Relaxed structures from a DFT study of a Si dangling bond (backed by three Si, a centre of the Pb family) near the interface of SiO2 on Si0.75Ge0.25(110) strained to Si

They can include metastable forms and reference structures, such as a clean host or a free molecule. Learned potentials proposed many of the starting structures, and made any amorphous part.

A reaction's end (FGe24H7O73Si128), relaxed in HSE06:
233
Lattice="10.8886 0 0 0 11.5491 0 -0.1192 0.8476 31.2664" pbc="T T T"
Si 1.496 0.326 0.641
Si 1.509 4.1 0.554
Si 7.962 6.088 0.638
Si 7.931 2.173 0.656
Si 2.862 6.044 0.681
Si 1.466 7.907 0.664
Si 2.727 9.887 0.727
Si 2.897 2.209 0.791
Si 6.705 8.042 0.849
Si 8.062 9.945 0.809
Si 6.626 0.229 0.867
Si 6.682 4.145 0.852
Si -0.001 0.31 2.515
Si 9.494 2.21 2.47
Si 0.015 4.129 2.46
Si 9.49 6.03 2.47
Ge 0.01 7.957 2.577
Si 9.535 9.932 2.619
Si 4.024 6.053 2.717
Si 3.987 9.912 2.711
Si 5.345 0.254 2.795
Si 4.048 2.187 2.8
Ge 5.402 4.132 2.826
Ge 5.391 8 2.803
Si 1.232 0.275 4.547
Si 8.158 2.199 4.471
Si 1.281 4.168 4.491
Si 8.2 6.049 4.498
Si 6.783 0.296 4.624
Si 2.664 6.053 4.605
Si 1.295 7.948 4.616
Ge 2.64 9.908 4.648
Ge 8.183 9.91 4.602
Ge 2.607 2.205 4.651
Si 6.859 4.136 4.67
Si 6.824 7.949 4.677
Si 10.847 0.248 6.511
Ge 9.464 2.174 6.482
Ge -0.023 4.156 6.496
Si 4.08 6.048 6.501
Si 9.495 6.095 6.466
Si 5.457 0.262 6.563
Ge 4.075 2.213 6.593
Si 5.469 4.151 6.559
Si 5.432 7.976 6.572
Si 10.86 7.985 6.553
Si 4.082 9.903 6.569
Si 9.51 9.893 6.58
Ge 8.121 6.068 8.422
Ge 1.345 0.271 8.468
Si 6.79 0.27 8.489
Si 2.7 2.226 8.533
Si 8.122 2.194 8.466
Si 1.333 4.111 8.481
Si 6.772 4.106 8.494
Ge 2.715 6.055 8.468
Si 1.336 8.002 8.475
Si 6.746 8.012 8.524
Si 2.738 9.877 8.503
Si 8.143 9.902 8.494
Si 9.487 2.191 10.387
Si -0.014 4.088 10.408
Si 4.076 6.092 10.422
Ge 9.544 6.067 10.396
Si 0.018 8.027 10.428
Si 9.512 9.905 10.407
Si -0.037 11.824 10.431
Ge 5.402 11.818 10.442
Si 4.009 2.206 10.464
Ge 5.414 4.129 10.459
Si 5.429 7.991 10.476
Si 4.035 9.864 10.47
Si 8.131 2.196 12.311
Si 1.319 4.104 12.348
Ge 2.674 6.07 12.342
Si 1.346 11.807 12.346
Si 2.677 2.19 12.39
Si 6.782 4.097 12.411
Ge 8.135 6.057 12.383
Si 1.307 8.028 12.402
Si 6.742 7.997 12.432
Si 2.709 9.903 12.417
Ge 8.16 9.904 12.38
Si 6.774 11.84 12.398
Ge 9.524 2.22 14.237
Si 4.056 2.175 14.296
Si 5.427 4.073 14.328
Si 0.013 4.156 14.295
Ge 4.102 6.069 14.316
Si 9.536 6.067 14.303
Si -0.028 7.987 14.347
Ge 0.019 11.783 14.331
Si 5.417 11.83 14.318
Si 5.425 8.039 14.389
Si 4.03 9.925 14.39
Si 9.485 9.868 14.366
Si 1.465 4.102 16.152
Si 2.726 6.045 16.245
Ge 8.084 6.054 16.191
Si 8.074 9.909 16.247
Si 6.758 11.83 16.243
Si 2.782 2.169 16.254
Ge 8.213 2.192 16.258
Si 6.748 4.088 16.26
Si 1.35 11.855 16.318
Ge 1.302 7.982 16.358
Si 6.694 8.018 16.381
Si 2.708 9.932 16.377
Si 0.182 4.2 18.06
Si 9.517 5.95 18.058
Si 4.124 2.183 18.199
Si 9.663 2.322 18.183
Si 5.446 4.115 18.226
Si 4.04 5.995 18.172
Si 10.657 7.987 18.247
Si 9.399 9.979 18.156
Si -0.031 11.806 18.243
Si 5.457 11.797 18.2
Si 5.292 7.949 18.357
Si 4.008 9.977 18.378
O 8.569 2.764 19.329
H 3.202 2.171 19.373
O 8.602 5.507 19.358
O 1.038 4.313 19.521
O 3.082 5.986 19.512
O 8.523 10.118 19.547
O 6.429 11.73 19.525
O 6.37 4.144 19.596
O 0.9 11.51 19.555
O 6.091 7.676 19.79
O 3.172 10.268 19.779
Si 7.951 4.135 19.928
Si 1.928 5.362 20.426
H 0.578 3.065 20.49
Si 0.284 7.94 20.525
Si 7.421 10.865 20.456
Si 1.799 10.641 20.573
F 0.188 2.341 20.948
O 1.009 6.554 20.988
O 1.116 9.242 20.997
H 9.861 7.979 21.193
Si 6.117 8.189 21.319
O 6.651 9.713 21.288
O 8.286 4.114 21.481
O 8.075 11.896 21.507
O 2.525 4.539 21.662
O 1.947 11.472 21.937
O 4.642 8.207 22
O 7.003 7.218 22.284
O 3.062 2.117 22.564
O 4.953 3.961 22.568
Si 3.358 3.691 22.734
Si 8.729 4.588 22.939
Si 7.708 0.827 23.005
O 6.614 2.005 23.021
O 9.187 6.15 23.002
Si 2.068 0.984 23.147
O 9.959 3.715 23.478
Si 8.111 7.267 23.482
Si 6.085 3.408 23.599
Si 4.462 8.333 23.605
O 0.719 1.672 23.712
O 8.432 8.858 23.656
O 9.04 1.263 23.774
O 7.362 4.38 23.803
O 7.028 11.151 23.774
O 3.23 9.285 23.972
Si 10.209 2.282 24.192
O 4.115 6.868 24.217
O 5.842 8.906 24.24
O 2.943 4.062 24.261
Si 7.244 9.704 24.405
O 2.719 11.779 24.432
H 0.409 9.215 24.807
O 0.819 10.079 24.821
O 5.343 3.276 25.041
O 7.844 6.845 25.044
Si 2.415 10.278 24.956
Si 3.898 3.805 25.553
O 10.099 2.53 25.799
Si 3.609 6.702 25.75
O 2.007 6.958 25.863
O 7.607 9.924 25.962
O 10.295 7.152 26.138
O 9.066 4.885 26.348
O 4.007 5.238 26.305
Si 8.815 6.478 26.291
O 3.259 2.696 26.518
O 2.895 10.035 26.49
H 6.68 12.258 26.469
O 4.373 7.845 26.582
Si 0.81 7.044 26.942
Si 9.461 3.445 26.966
Si 6.786 10.894 26.984
O 5.332 10.267 27.191
Si 4.087 9.277 27.278
O 8.134 7.043 27.639
O 8.134 2.812 27.654
O 1.391 1.318 27.816
O 0.885 5.783 27.918
O 1.012 8.324 27.892
Si 2.661 2.298 27.951
O 10.488 3.603 28.209
O 7.504 10.897 28.429
O 9.886 12.041 28.574
O 2.183 3.647 28.713
O 9.697 9.445 28.733
O 3.76 1.516 28.845
Si 0.801 4.473 28.831
O 3.867 8.892 28.839
O 7.389 4.968 28.948
Si 7.463 3.373 29.017
Si 7.429 6.564 29.003
Si 0.558 12.132 28.982
O 5.941 2.866 29.109
O 5.923 7.154 29.092
Si 0.371 9.197 29.07
O 1.128 10.625 29.144
Si 8.944 10.829 29.101
Si 4.805 2.087 29.933
Si 4.766 7.999 29.851
O 8.314 2.934 30.336
O 8.314 6.998 30.303
O 0.678 1.332 30.413
O 0.561 4.86 30.383
O 0.496 8.527 30.531
O 3.778 6.997 30.657
O 8.84 10.918 30.704
O 5.513 0.928 30.805
O 3.989 3.063 30.93
O 5.51 9.005 30.87
H 3.559 10.755 30.861
H 5.583 5.033 31.007

A reaction's end (FGe24H7O73Si128), relaxed in HSE06:
233
Lattice="10.8886 0 0 0 11.5491 0 -0.1192 0.8476 31.2664" pbc="T T T"
Si 1.514 4.115 0.545
Si 1.5 0.339 0.631
Si 7.936 2.185 0.646
Si 7.968 6.1 0.632
Si 2.867 6.059 0.673
Si 1.469 7.921 0.656
Si 2.732 9.9 0.717
Si 2.902 2.222 0.78
Si 6.686 4.157 0.843
Si 6.711 8.055 0.842
Si 8.068 9.958 0.801
Si 6.631 0.241 0.857
Si 0.004 0.323 2.506
Si 9.5 2.223 2.459
Si 0.02 4.142 2.45
Si 9.496 6.043 2.462
Ge 0.016 7.97 2.569
Si 9.541 9.945 2.61
Si 4.029 6.067 2.708
Si 3.992 9.925 2.7
Si 5.349 0.267 2.784
Si 4.051 2.2 2.789
Ge 5.405 4.144 2.815
Ge 5.396 8.013 2.794
Si 1.236 0.288 4.537
Si 8.163 2.212 4.46
Si 1.286 4.181 4.48
Si 8.205 6.062 4.488
Si 6.788 0.309 4.612
Ge 2.611 2.218 4.64
Si 2.669 6.066 4.596
Si 1.301 7.961 4.607
Ge 2.645 9.921 4.637
Ge 8.188 9.922 4.593
Si 6.863 4.148 4.658
Si 6.829 7.962 4.667
Si 10.852 0.26 6.501
Ge 9.469 2.186 6.471
Ge -0.018 4.169 6.485
Si 5.473 4.163 6.547
Si 4.085 6.06 6.492
Si 9.5 6.107 6.455
Si -0.024 7.998 6.542
Si 5.462 0.274 6.551
Ge 4.08 2.225 6.581
Si 5.436 7.988 6.561
Si 4.088 9.916 6.556
Si 9.514 9.906 6.57
Ge 8.124 6.08 8.409
Ge 1.35 0.283 8.459
Si 6.795 0.282 8.476
Si 2.704 2.238 8.519
Si 8.126 2.206 8.456
Si 1.338 4.123 8.468
Si 6.777 4.118 8.481
Ge 2.72 6.068 8.459
Si 1.341 8.014 8.463
Si 6.75 8.024 8.513
Si 2.743 9.889 8.49
Si 8.148 9.914 8.484
Si -0.033 0.286 10.421
Si 4.013 2.217 10.45
Si 9.492 2.203 10.376
Si -0.009 4.1 10.394
Ge 5.418 4.14 10.444
Si 4.08 6.104 10.415
Ge 9.55 6.079 10.381
Si 0.022 8.038 10.414
Si 9.517 9.916 10.397
Ge 5.407 11.83 10.428
Si 5.434 8.003 10.466
Si 4.039 9.876 10.456
Si 8.139 2.207 12.301
Si 1.321 4.116 12.334
Ge 2.677 6.082 12.335
Si 1.347 11.818 12.338
Si 2.677 2.202 12.373
Si 6.79 4.109 12.392
Ge 8.143 6.069 12.368
Si 1.309 8.039 12.389
Si 6.749 8.008 12.421
Si 2.71 9.915 12.4
Ge 8.169 9.913 12.371
Si 6.783 11.85 12.379
Ge 9.529 2.232 14.231
Si 4.066 2.186 14.268
Si 5.429 4.088 14.302
Si 0.017 4.168 14.282
Ge 4.105 6.082 14.311
Si 9.539 6.08 14.291
Si -0.021 7.996 14.336
Ge 0.023 11.793 14.33
Si 5.421 11.838 14.292
Si 5.43 8.051 14.377
Si 4.035 9.935 14.367
Si 9.489 9.877 14.363
Si 1.471 4.11 16.135
Si 2.797 2.18 16.226
Ge 8.205 2.207 16.247
Si 6.747 4.103 16.229
Si 2.737 6.047 16.247
Ge 8.077 6.075 16.174
Si 8.075 9.92 16.245
Si 6.757 11.841 16.218
Ge 1.316 7.986 16.343
Si 1.369 11.864 16.311
Si 6.684 8.036 16.376
Si 2.72 9.938 16.355
Si 0.195 4.214 18.046
Si 9.525 5.957 18.024
Si 9.425 9.99 18.142
Si 4.161 2.187 18.162
Si 9.676 2.345 18.151
Si 5.467 4.128 18.205
Si 4.039 5.993 18.188
Si 10.669 7.991 18.224
Si -0.027 11.834 18.225
Si 5.473 11.786 18.186
Si 5.28 7.955 18.36
Si 3.994 9.987 18.37
O 8.621 5.517 19.334
F 3.17 2.183 19.44
O 8.65 2.769 19.368
O 1.022 4.374 19.474
O 3.117 5.962 19.544
O 6.482 11.712 19.481
O 6.411 4.124 19.56
O 8.587 10.134 19.557
O 0.834 11.597 19.601
O 3.108 10.303 19.732
O 6.091 7.681 19.787
Si 7.986 4.144 19.913
Si 1.91 5.349 20.416
Si 7.462 10.87 20.444
Si 0.285 7.946 20.507
Si 1.756 10.681 20.561
O 1.035 6.582 20.98
O 1.075 9.279 20.974
H 9.854 7.965 21.161
Si 6.131 8.199 21.313
O 6.702 9.708 21.271
O 8.284 4.148 21.473
O 8.079 11.919 21.502
O 2.483 4.538 21.674
H 4.791 11.274 21.866
O 1.916 11.492 21.937
H 4.75 12.015 21.899
O 4.655 8.253 21.992
O 6.999 7.226 22.29
O 3.061 2.127 22.598
O 4.936 3.979 22.559
Si 3.339 3.708 22.732
Si 8.72 4.618 22.932
Si 7.698 0.847 22.998
O 6.614 2.034 23.008
O 9.191 6.174 23.006
Si 2.056 0.995 23.151
O 9.946 3.729 23.457
Si 8.11 7.287 23.485
O 0.688 1.703 23.643
Si 6.075 3.435 23.586
Si 4.466 8.361 23.598
O 8.431 8.878 23.654
O 9.024 1.283 23.778
O 7.351 4.411 23.791
O 7.024 11.171 23.769
O 3.235 9.314 23.965
Si 10.195 2.304 24.182
O 4.117 6.894 24.205
O 5.844 8.928 24.242
O 2.937 4.09 24.263
Si 7.245 9.726 24.403
O 2.663 11.792 24.452
H 0.41 9.178 24.8
O 0.804 10.049 24.825
O 5.34 3.296 25.031
O 7.845 6.866 25.046
Si 2.397 10.278 24.96
Si 3.898 3.827 25.548
Si 3.616 6.723 25.74
O 10.111 2.551 25.788
O 2.015 6.983 25.855
O 7.608 9.949 25.959
O 10.303 7.166 26.13
O 9.072 4.901 26.338
O 4.014 5.26 26.298
Si 8.821 6.495 26.286
H 6.68 0.732 26.468
O 3.262 2.716 26.514
O 2.888 10.041 26.49
O 4.383 7.864 26.573
Si 0.817 7.058 26.935
Si 9.468 3.462 26.958
Si 6.785 10.916 26.98
O 5.328 10.291 27.183
Si 4.09 9.293 27.272
O 8.14 2.827 27.643
O 8.146 7.058 27.637
O 1.395 1.331 27.807
Si 2.665 2.311 27.944
O 0.897 5.791 27.902
O 1.013 8.332 27.892
O 10.493 3.618 28.202
O 7.503 10.915 28.426
O 9.888 12.055 28.563
O 2.188 3.657 28.711
O 9.697 9.46 28.724
O 3.765 1.527 28.836
Si 0.807 4.487 28.823
O 3.873 8.905 28.832
O 7.394 4.981 28.938
Si 7.468 3.385 29.006
Si 7.436 6.577 28.998
Si 0.56 12.146 28.973
O 5.947 2.877 29.097
O 5.93 7.167 29.085
Si 0.369 9.21 29.065
O 1.129 10.638 29.136
Si 8.946 10.845 29.093
Si 4.773 8.011 29.844
Si 4.811 2.099 29.923
O 8.319 2.947 30.325
O 8.32 7.008 30.297
O 0.68 1.346 30.404
O 0.566 4.88 30.373
O 0.493 8.543 30.527
O 3.785 7.01 30.649
O 8.846 10.934 30.696
O 5.52 0.94 30.794
H 3.563 10.767 30.849
O 3.996 3.076 30.92
O 5.517 9.018 30.861
H 5.59 5.046 30.996
